Calculated properties

We ran r2SCAN on AuCu3-type LaPb3 and found that its V_zz(La) is 0.00 ×10²¹ V/m², its V_zz(Pb) is 39.3 ×10²¹ V/m² and its asymmetry parameter of the electric field gradient at Pb is 0.00.
We ran r2SCAN on orthorhombic B4NiTm [Pbam, #55] and found that its V_zz(Ni) is 2.93 ×10²¹ V/m², its asymmetry parameter of the electric field gradient at Ni is 0.30, its magnitude of the Ni quadrupole coupling constant is 11.5 MHz and its highest pure quadrupole resonance frequency of nickel is 5.82 MHz.